Calculated properties

When Ti2AlN in P63/mmc, #194 (MAX phase, (10-10)[-12-10] shear, other stresses relaxed) is calculated with DFT (r2SCAN), the shear modulus (at small strain) is 132 GPa.

We ran DFT (r2SCAN) on ZnTe in F-43m, #216 (under (111)[1-10] shear, all other stress components relaxed) and found that its shear modulus (at small strain) is 20.1 GPa.

When PtAl2 in Fm-3m, #225 (fluorite structure, (110)[1-10] shear, other stress components relaxed) is calculated with DFT (r2SCAN), the shear modulus (at small strain) is 36 GPa.

We ran DFT (r2SCAN) on Mo3Si in Pm-3n (Cr3Si-type structure, in shear on (011) along [100], other stresses relaxed) and found that its shear modulus (at small strain) is 119 GPa.

When SiC in P63mc, #186 (wurtzite phase, under pure shear stress on the (10-10) plane in the [-12-10] direction) is calculated with DFT (r2SCAN), the shear modulus (at small strain) is 215 GPa.

We ran r2SCAN+rVV10 on WSe2 in P63/mmc, #194 (2H structure, (10-10)[-12-10] shear strain applied, other strain components free to relax) and found that its shear modulus (at small strain) is 80 GPa.